DFT results

## h-BN (P63/mmc), vacancy of B, at the measured lattice, charge -2, spin 1/2, about Cs symmetry, nucleus: B with 3 N at 1.39 to 1.47 Å, 1.39 Å from the atom with the most spin, mean of 2 alike
PBEsol on HSE06 geometries results
¹¹B isotropic HFCC: -3.44 MHz
¹¹B anisotropic hyperfine constant b (A∥ = a + 2b): 3.23 MHz
¹¹B quadrupolar coupling constant CQ: 3.30 MHz
Voronoi spin population of the atom: 0.001 electrons